1. Cu in Fm3̄m, C_i–S_Cu defect pair, 108-site supercell: RPBE on rescaled r²SCAN geometries (remark: not checked against measurements; only an order of magnitude, with no vibrational entropy) base-10 logarithm of the mass-action constant for pair formation at 100 °C (dilute solution, concentrations per host atom) 2.4, base-10 logarithm of the mass-action constant for pair formation at 400 °C (dilute solution, concentrations per host atom) 1.7
2. Al in Fm-3m, N-N pair (interstitial N), 108-site supercell: RPBE on rescaled r²SCAN geometries (remark: not checked against measurements; takes r2SCAN's k-mesh correction, which is too large for this functional; the interaction reaches far, so further shells and periodic images may matter; only an order of magnitude, with no vibrational entropy) base-10 logarithm of the mass-action constant for pair formation at 100 °C (dilute solution, concentrations per host atom) 4.7, base-10 logarithm of the mass-action constant for pair formation at 400 °C (dilute solution, concentrations per host atom) 2.8
3. NiAl in Pm3̄m, complex of two titanium atoms replacing two aluminum atoms, CsCl type structure, 108-site supercell: PBEsol on rescaled r²SCAN geometries (remark: not checked against measurements; may not be converged with the k-mesh; only an order of magnitude, with no vibrational entropy) base-10 logarithm of the mass-action constant for pair formation at 100 °C (dilute solution, concentrations per host atom) 1.6, base-10 logarithm of the mass-action constant for pair formation at 400 °C (dilute solution, concentrations per host atom) 1.4
4. Mo in Im3̄m, defect pair of interstitial oxygen and off-center fluorine substituting for molybdenum, 108-site supercell: PBEsol on rescaled r²SCAN geometries (remark: not checked against measurements; may include binding to the vacancy beside F; the interaction reaches far, so further shells and periodic images may matter; only an order of magnitude, with no vibrational entropy) base-10 logarithm of the mass-action constant for pair formation at 100 °C (dilute solution, concentrations per host atom) 35.4, base-10 logarithm of the mass-action constant for pair formation at 400 °C (dilute solution, concentrations per host atom) 19.4